Calculated properties

Q: What does DFT (r2SCAN) give for rhombohedral Al7Pd2Y2La (space group R-3m)?
A: The average interband dielectric loss factor ε″ over the 800–2500 nm band is 31.

Q: What does r²SCAN+rVV10 give for Sn3TeS2 (space group Immm)?
A: The average Bader volume of Sn is 23.4 Å3, the average Bader volume of Te is 35.2 Å3 and the average Bader volume of S is 27.2 Å3.

Task: estimate the r²SCAN+rVV10 result for monoclinic C8H20I4N2O2Pb (space group C2/c).
Answer: 2p orbital population per N atom (occupied states) 3.3, normalized first moment of the occupied N 2p projected density of states about the VBM -8.42 eV, 1s orbital population per H atom (occupied states) 0.6, normalized first moment of the occupied H 1s projected density of states about the VBM -6.30 eV, 6s orbital population per Pb atom (occupied states) 2.0 and normalized first moment of the occupied Pb 6s projected density of states about the VBM -7.04 eV

Task: estimate the DFT (r2SCAN) result for cubic Al20Ti2La (space group Fd-3m).
Answer: La-site Vzz 0.00 ×10²¹ V/m², Ti-site Vzz -2.73 ×10²¹ V/m², ηQ(Ti) 0.00, magnitude of e²qQ/h at the Ti site 16.3 MHz and highest-frequency Ti NQR line 3.50 MHz

Task: estimate the DFT (r2SCAN) result for Ca3Y2Mg4 (space group P-3m1).
Answer: modulus of rigidity 18.1 GPa, Young's modulus 45.6 GPa, transverse contraction ratio 0.26, density 2.38 g/cm³, bulk modulus B 31.7 GPa and universal elastic anisotropy (AU) 2.4

Task: estimate the DFT (r2SCAN) result for tetragonal PtPd3Ca2Si4 (space group P-4m2).
Answer: hyperbolic bandwidth 0.00 eV and average interband dielectric loss factor ε″ over the 800–2500 nm band 39

Task: estimate the hybrid DFT (HSE06) result for monoclinic V6SrO11 (space group P21/m).
Answer: calculated Eg^dir 1.43 eV

Q: What does DFT (r2SCAN) give for tetragonal Os2SrP2 (space group I4/mmm)?
A: The bulk modulus B is 103 GPa.

Task: estimate the DFT (r2SCAN) result for PbMgO3 (space group R3c).
Answer: effective mass of electrons in the (001) plane 0.31 m₀ and electron effective mass me* along the c direction 0.33 m₀

Q: What does DFT (r2SCAN) give for trigonal PaMnTlO6 (space group P312)?
A: The ΔHf is -2.28 eV/atom.

Q: What does DFT (r2SCAN) give for hexagonal CuBiO2 (space group P63/mmc)?
A: The effective mass of electrons in the (001) plane is 0.42 m₀ and the electron effective mass me* along the c direction is 0.46 m₀.

Task: estimate the DFT (r2SCAN) result for orthorhombic Cs2TiO8P2 (space group Pnma).
Answer: hole mass along the b-axis 2.7 m₀

Task: estimate the r²SCAN+rVV10 result for monoclinic U2AuK2Se6 (space group C2/m).
Answer: mean atomic volume 31.4 Å³/atom

Q: What does r²SCAN shifted to the HSE06 gap give for monoclinic VRh2Na3S6 (space group C2/m)?
A: The calculated excess of the optical onset over the energy gap is 0.19 eV, the direct-transition absorption onset at α = 10 × 10⁴ cm⁻¹ is 2.76 eV, the α_direct at λ = 589 nm is 0.00 per μm and the ideal solar cell efficiency for a 0.5 μm thick absorber with direct absorption only is 15.8 %.

Task: estimate the DFT (r2SCAN) result for Ca2Au2In (space group Immm).
Answer: stiffness coefficient c11 95.8 GPa, stiffness coefficient c12 67.3 GPa, stiffness coefficient c13 48.2 GPa, stiffness coefficient c22 88.4 GPa, stiffness coefficient c23 35.3 GPa and stiffness coefficient c33 70.1 GPa

Task: estimate the DFT (r2SCAN) result for tetragonal distrontium rhodate (Sr2RhO4) (space group I41/acd).
Answer: unscreened plasma frequency 2.01 eV, rms band velocity at the Fermi level 2.37 ×10⁵ m/s, bulk resistivity × electron mean free path 31.5 ×10⁻¹⁶ Ω m², smallest principal plasma frequency 0.21 eV, largest principal value of ωp 2.46 eV and best-axis ρλ 21.1 ×10⁻¹⁶ Ω m²

Task: estimate the r²SCAN+rVV10 result for monoclinic CuAg4Cl7 (space group Cm).
Answer: site-projected magnetic moment of Cu 0.55 μB

Q: What does DFT (r2SCAN) give for tetragonal InPdZr2 (space group P4/mmm)?
A: The Zr-site Vzz is 1.04 ×10²¹ V/m², the ηQ(Zr) is 0.00, the magnitude of e²qQ/h at the Zr site is 4.43 MHz, the highest-frequency Zr NQR line is 1.33 MHz, the Pd-site Vzz is -1.46 ×10²¹ V/m² and the ηQ(Pd) is 0.00.

Q: What does r²SCAN+rVV10 give for monoclinic TlK2RbCl4 (space group P2/m)?
A: The effective mass of holes at 10° to the ab-plane normal is 2.2 m₀, the mh at 10° to [100] is 7.1 m₀ and the hole mass along the b-axis is 7.1 m₀.

Q: What does DFT (r2SCAN) give for monoclinic Pt8La3Ge3 (space group C2/m)?
A: The ε′(633 nm) is -0.21 and the ε″(633 nm) is 18.

Q: What does r²SCAN+rVV10 give for monoclinic AuK4HI2 (space group P2/m)?
A: The calculated Eg^dir is 2.80 eV and the calculated band gap with SOC is 2.68 eV.

Q: What does DFT (r2SCAN) give for Na2LiPaS4 (space group P2/m)?
A: The conduction-band density-of-states effective mass is 12 m₀, the effective density of states in the conduction band at 300 K is 9.8e+20 cm^-3, the splitting between the lowest and second-lowest conduction bands is 0.08 eV, the effective mass of holes is 1.8 m₀, the density-of-states mass md* for holes is 5.4 m₀ and the effective density of states in the valence band at 300 K is 3.1e+20 cm^-3.

Task: estimate the DFT (r2SCAN) result for Sc2RuGa3 (space group P63/mmc).
Answer: nearest-neighbour Ru–Ga distance 2.60 angstrom and nearest-neighbour Sc–Ga distance 2.97 angstrom

Task: estimate the DFT (r2SCAN) result for β-brass (ZnCu) (space group Pm-3m).
Answer: unscreened intraband plasma energy 9.87 eV, position of the lowest plasmon resonance 2.49 eV, onset of interband transitions 2.47 eV, width of the transparency window above the plasmon 0.00 eV, LSPR quality factor −ε′/ε″ (λ = 633 nm) 12 and solar absorptance αs (opaque) 16 %

Task: estimate the r²SCAN+rVV10 result for orthorhombic RbIO2Cl2 (space group Cmcm).
Answer: magnitude of e²qQ/h at the I site 882 MHz, highest-frequency I NQR line 255 MHz, Cl-site Vzz 18.4 ×10²¹ V/m², ηQ(Cl) 0.00, magnitude of e²qQ/h at the Cl site 36.3 MHz and highest-frequency Cl NQR line 18.2 MHz

Task: estimate the DFT (r2SCAN) result for MgZn2-type Re2Sm.
Answer: 5d orbital population per Sm atom (occupied states) 2.3, occupied Sm 5d band centre relative to EF -2.40 eV, 5d orbital population per Re atom (occupied states) 5.9 and occupied Re 5d band centre relative to EF -2.66 eV

Task: estimate the DFT (r2SCAN) result for tetragonal Ir2MnHf3 (space group P4/mmm).
Answer: DOS at the Fermi level 0.40 per eV per atom

Task: estimate the DFT (r2SCAN) result for orthorhombic Mo2ZrB4 (space group Immm).
Answer: reflectivity (450 nm) 50 %, reflectivity (550 nm) 55 %, reflectivity (633 nm) 61 % and reflectivity (650 nm) 60 %

Q: What does DFT (r2SCAN) give for tetragonal Cu2SrSb2 (space group P4/nmm)?
A: The ε′(633 nm) is 9.9 and the ε″(633 nm) is 5.1.

Task: estimate the DFT (r2SCAN) result for LiTiTe2 (space group P-3m1).
Answer: bulk modulus B 40 GPa

Task: estimate the r²SCAN+rVV10 result for cubic Bi4Rh4Sr3 (space group I-43m).
Answer: saturation magnetisation μ_0M_s 0.081 T and spin polarisation at the Fermi level 80 %

Q: What does DFT (r2SCAN) give for triclinic Mo4U2K6O21 (space group P-1)?
A: The 3p orbital population per K atom (occupied states) is 6.0, the normalized first moment of the occupied K 3p projected density of states about the VBM is -11.22 eV, the 6d orbital population per U atom (occupied states) is 1.7, the normalized first moment of the occupied U 6d projected density of states about the VBM is -3.25 eV, the 5f orbital population per U atom (occupied states) is 2.5 and the normalized first moment of the occupied U 5f projected density of states about the VBM is -1.72 eV.